Crystal	Symmetry	Functional	Volume [Å³/atom]
Ti4Ru3Cu	Fmmm	PET-OMat-S (machine-learned potential)	14.6
Mg6SeS2Te3	P31m	r2SCAN-L	28.0
LaPdGa2Si	Imm2	r2SCAN+SOC	19.0
Cd4ZnSeTe4	R3m	r²SCAN	32.6
HfTiMoC2N	Imm2	TM	10.7
Sc₄TiMnNi₆	P3̄m1	SCAN+rVV10	14.2
Cu$_{2}$GeHf$_{2}$Sb$_{2}$Si	P-4m2	PET-OMat-S (machine-learned potential)	18.4
Mg$_{2}$S$_{2}$SeZn	Cmc2$_{1}$	vdW-DF2	24.8
LaAg5Zn7	C2	PBEsol	17.1
PbSi2Ge3	C2221	PET-OMat-S (machine-learned potential)	25.0
intermetallic CaAuAl	P-62m	SOGGA	20.7
GaInSeTe	P3m1	HSE06+D3	30.5